DFT-HSE06 run on cubic ordered Mg0.75Cd0.25Te in P-43m, No. 215, vanadium dopant on a magnesium site, an ordered alloy, with the pure elements as reservoirs (remark: a hybrid suits this metal reservoir poorly; not checked against measurements) finished: ΔH_f (E_F = E_VBM + E_g/2) = 0.93 eV, favored charge state for the Fermi level at the gap center = 0.00 e, defect formation energy at the valence band maximum (q = +1) = -0.03 eV, defect formation energy at the valence band maximum (q = 0) = 0.93 eV